| compound | symmetry | case | theory | remark | result |
|---|---|---|---|---|---|
| Hf2TiCN2 | Imm2, No. 44 | neutral titanium-on-hafnium antisite defect (site 2 of 2), cell size N_atoms = 30 | DFT (r2SCAN) | - | DOS near EF (about ±0.4 eV) 0.308 states/eV per atom |
| Ta2AgAl5 | P4/mmm, No. 123 | neutral tantalum-on-aluminum antisite defect (next to 8 Al and 4 Ta), cell size N_atoms = 32 | DFT (PBE) | - | DOS near EF (about ±0.4 eV) 0.507 states/eV per atom |
| niobium indium carbide MAX phase | - | - | DFT (r2SCAN) | - | DOS near EF (about ±0.4 eV) 0.432 states/eV per atom |
| TaNbC2 | Pmma | Pb substituting for Nb, 1 in 8 | DFT (PBE) | - | DOS near EF (about ±0.4 eV) 0.404 states/eV per atom |
| B5N3As2 | R3m | Sn substituting for As (site 2 of 2), 16.7% Sn | optB88-vdW | - | DOS near EF (about ±0.4 eV) 0.132 states/eV per atom |
| TaWMo2 | P2/m, No. 10 | - | DFT (PBE) | - | DOS near EF (about ±0.4 eV) 0.462 states/eV per atom |
| AuCuSn8 | C222, No. 21 | - | r2SCAN+D3(BJ)-ATM+SOC | - | DOS near EF (about ±0.4 eV) 0.400 states/eV per atom |
| nickel aluminate | Fd-3m, No. 227 | - | RPBE | doubtful | DOS near EF (about ±0.4 eV) 0.416 states/eV per atom; DOS spin polarization near EF -99.99 % |
| ordered Hf0.25Ti0.75N | Cmmm, No. 65 | oxygen substituting for nitrogen (next to 1 Hf and 5 Ti), dopant: O, 25% | DFT (PBEsol) | - | DOS near EF (about ±0.4 eV) 0.373 states/eV per atom |
| C15 Au2Bi | - | neutral bismuth monovacancy, cell size N_atoms = 24 | DFT (PBE) | - | DOS near EF (about ±0.4 eV) 0.333 states/eV per atom |
| Co3Ir | P6_3/mmc, No. 194 | zinc substituting for iridium, on 1 of 6 sublattice sites | LAK | - | DOS near EF (about ±0.4 eV) 0.716 states/eV per atom; DOS spin polarization near EF -64.81 %; cell spin magnetic moment 39.1 μB; maximum atom-resolved spin moment 2.052 μB |
| Ti3W3Al2C4 | P-3m1, No. 164 | hafnium substituting for tungsten (3-fold site), dopant: Hf, 16.7% | DFT (PBE) | - | DOS near EF (about ±0.4 eV) 0.384 states/eV per atom |
| C15 ScIr2 | - | neutral iridium monovacancy, cell size N_atoms = 24 | LAK | - | DOS near EF (about ±0.4 eV) 0.718 states/eV per atom |
| ordered WGe0.75Si1.25 | Amm2, No. 38 | neutral tungsten monovacancy (next to 6 Ge and 4 Si), cell size N_atoms = 24 | DFT (PBEsol) | - | DOS near EF (about ±0.4 eV) 0.241 states/eV per atom |
| InSnO3Br | Pmmm, No. 47 | bismuth substituting for tin, on 1 of 4 sublattice sites | DFT (PBEsol) | - | DOS near EF (about ±0.4 eV) 0.260 states/eV per atom |
| TiS2 | P-3m1 | - | GFN1-xTB (tight binding) | doubtful: it relaxed to a cell whose proportions differ from the given one's by over 8% | DOS near EF (about ±0.4 eV) 0.587 states/eV per atom |